Simulation summary

β-MoO3 was studied in r2SCAN+U, where its ΔEf equals -1.90 eV/atom. Experimentally, MoO3 (orthorhombic MoO3 type, Pnma) has a formation enthalpy of -180.3 kcal/mol (298 K).
Within r2SCAN+rVV10, Sr2DyRuO6 in C2/m is found to have a ΔEf of -2.80 eV/atom.